Task: estimate the GGA-PBE result for Cs₃GdI₆ (R-3).
Answer: heat of formation -1.54 eV atom⁻¹

Task: estimate the r²SCAN result for Mg₃Zr₂N₃ (I4/mmm).
Answer: heat of formation -1.18 eV atom⁻¹

Task: estimate the r2SCAN+rVV10 result for RbV₂OSe₂ (P4/mmm).
Answer: heat of formation -1.69 eV atom⁻¹

Q: What does r2SCAN+U+rVV10 give for Co₅O₆ (C2/m)?
A: The heat of formation is -1.04 eV atom⁻¹.

Q: What does r²SCAN give for titanium(III) sulfide (R-3)?
A: The heat of formation is -1.62 eV atom⁻¹.

Q: What does r²SCAN give for Na₃Mn(CO₃)As (P2₁)?
A: The heat of formation is -1.41 eV atom⁻¹.

Task: estimate the r2SCAN+U result for K₁₂Fe₂₄O₄₁ (Cm).
Answer: heat of formation -1.71 eV atom⁻¹

Task: estimate the r²SCAN result for Hf₂W₃Re (P6₃/mmc).
Answer: heat of formation -0.24 eV atom⁻¹

Q: What does r2SCAN+rVV10 give for YBiCl₆ (P2₁/m)?
A: The heat of formation is -1.94 eV atom⁻¹.

Task: estimate the r²SCAN result for LaMn₃N (Pm-3m).
Answer: heat of formation -0.01 eV atom⁻¹

Task: estimate the r2SCAN+rVV10 result for CdZnSe₂ (I-42d).
Answer: heat of formation -0.77 eV atom⁻¹

Q: What does r2SCAN+D4 give for V₂Pt₃ (Cmcm)?
A: The heat of formation is -0.60 eV atom⁻¹.

Q: What does r2SCAN+D4 give for GaTeCl (P3m1)?
A: The heat of formation is -0.84 eV atom⁻¹.

Q: What does r2SCAN+rVV10 give for MgV2O3 (C2/m)?
A: The heat of formation is -2.51 eV atom⁻¹.

Task: estimate the GGA-PBE result for Sc2RhPt (Fm-3m).
Answer: heat of formation -1.10 eV atom⁻¹

Task: estimate the GGA-PBE result for lead dioxide (I4/mmm).
Answer: heat of formation -0.43 eV atom⁻¹
Measurements on PbO2 (tetragonal, P42/mnm) find a formation enthalpy of -277.4 kJ/mol (298 K).

Q: What does r²SCAN give for MgMn₃C₄ (P-43m)?
A: The heat of formation is 0.52 eV atom⁻¹.

Task: estimate the r2SCAN+U result for mullite-type PrMn₂O₅.
Answer: heat of formation -2.60 eV atom⁻¹

Q: What does r²SCAN give for CaPu₂O₆ (C2/c)?
A: The heat of formation is -3.20 eV atom⁻¹.

Q: What does r²SCAN give for CsSi₂BO₆ (P1)?
A: The heat of formation is -2.77 eV atom⁻¹.

Task: estimate the r2SCAN+rVV10 result for CsMgI3 (Pm-3m).
Answer: heat of formation -1.43 eV atom⁻¹

Q: What does r2SCAN+U give for Li₂Ni₃GeO₆ (P2/m)?
A: The heat of formation is -1.65 eV atom⁻¹.

Q: What does r²SCAN give for Mn₈Co₃Ni₅ (Pm-3m)?
A: The heat of formation is -0.28 eV atom⁻¹.

Task: estimate the r2SCAN+U result for Li₂MnF₄ (Imma).
Answer: heat of formation -3.04 eV atom⁻¹